Calculated properties

NSnSr3 in P-1, No. 2 | r²SCAN+rVV10 | closest Sr–N contact distance: 2.44 Å | d_NN(Sn–Sn): 2.95 Å
K4AtO6 in R-3c | r2SCAN meta-GGA | closest At–O contact distance: 2.00 Å | closest K–O contact distance: 2.69 Å
YMg3Rh4 in P4/mmm | r2SCAN meta-GGA | closest Mg–Rh contact distance: 2.70 Å | closest Y–Rh contact distance: 2.80 Å
AuBa2Sr in R3m, No. 160 | r2SCAN meta-GGA | closest Sr–Au contact distance: 3.15 Å | closest Ba–Au contact distance: 3.25 Å | closest Ba–Sr contact distance: 4.43 Å
Ce2PrS6Tl3 in C2/m, No. 12 | r²SCAN+rVV10 | closest Ce–S contact distance: 2.86 Å | closest Pr–S contact distance: 2.87 Å | closest Tl–S contact distance: 3.24 Å
Ba2PSb2Sn2 in C2/m, No. 12 | r²SCAN+rVV10 | closest Sn–P contact distance: 2.60 Å | closest Sn–Sb contact distance: 2.90 Å | closest Ba–P contact distance: 3.24 Å
CGaNbZr in P-6m2, No. 187 | r2SCAN meta-GGA | closest Nb–C contact distance: 2.21 Å | closest Zr–C contact distance: 2.28 Å | closest Nb–Ga contact distance: 2.83 Å | closest Zr–Ga contact distance: 2.95 Å
IMoSe4 in P-1, No. 2 | r²SCAN+rVV10 | d_NN(Se–Se): 2.33 Å | closest Mo–Se contact distance: 2.54 Å | closest Se–I contact distance: 2.94 Å
FeO4V in P-1, No. 2 | r²SCAN+U+rVV10 | closest V–O contact distance: 1.66 Å | closest Fe–O contact distance: 1.93 Å
ordered Ta0.5Nb0.5O2 in P2/c, No. 13 | r2SCAN meta-GGA | closest Ta–O contact distance: 1.90 Å | closest Nb–O contact distance: 2.07 Å
trigonal F6Li2Zr | r2SCAN meta-GGA | closest Li–F contact distance: 2.01 Å | closest Zr–F contact distance: 2.02 Å
Ba2Cl2Se in P-3m1, No. 164 | r²SCAN+rVV10 | closest Ba–Cl contact distance: 3.08 Å | closest Ba–Se contact distance: 3.37 Å